Simulation summary

Pt3Ta (space group No. 59), Zn-on-Pt substitution (site 2 of 2), 16.7% Zn by MS2 → electronic DOS in a window of about ±0.4 eV centered on the Fermi energy 0.445 states/eV per atom